Calculations on the rhombohedral Nb₂CN (10-10) surface (R-3m) (3.6-Å-thick slab) with LDA yield an average nearest-neighbor distance of 2.048 Å, a distance between the top and bottom atomic planes of the slab of 2.224 Å and a shortest interatomic distance d_min of 1.986 Å.

Calculations on the rhombohedral Al₂CS (11-20) surface (R3m) (5.2-Å-thick slab) with GGA-PBE yield an average nearest-neighbor distance of 2.008 Å, a distance between the top and bottom atomic planes of the slab of 3.828 Å and a shortest interatomic distance d_min of 1.861 Å.

With GGA-PBE, we obtain for the trigonal Co₂NiSi₆ (10-10) surface (P-3m1) (9.9-Å-thick slab) an average nearest-neighbor distance of 2.294 Å, a distance between the top and bottom atomic planes of the slab of 8.698 Å and a shortest interatomic distance d_min of 2.270 Å.

Calculations on the orthorhombic MoCo₂B₄ (001) surface (Immm) (12.4-Å-thick slab) with r²SCAN yield an average nearest-neighbor distance of 1.926 Å, a distance between the top and bottom atomic planes of the slab of 10.60 Å and a shortest interatomic distance d_min of 1.783 Å.